r2SCAN predicts that NaLaScNbO6 (R3) (remark: doubtful: the cell and its end members may not have kept one structure) has a mixing energy relative to NaLa2NbO6 and NaSc2NbO6 in the R3 structure of -6.619 meV per atom.